Calculated properties

At the r2SCAN level, LaRhAgSn₂ in #129 shows an unscreened Drude plasma frequency ħω_p of 4.45 eV, a lowest of the three principal unscreened plasma energies of 3.32 eV, a lowest volume plasmon energy Ep of 12.91 eV, a −ε′/ε″ (633 nm) of 0.12, a solar absorptance αs (opaque) of 44 % and a daylight transmittance of a 10 nm film of 36 %. According to r²SCAN+rVV10, La₄HfAs₅ in #79 has a V/N of 27.1 Å^3/atom.